Task: estimate the r²SCAN+SOC result for ordered ZrSe0.5S0.5 (space group No. 7).
Answer: mixing energy relative to ZrS and ZrSe in the I41md structure 24.58 meV atom⁻¹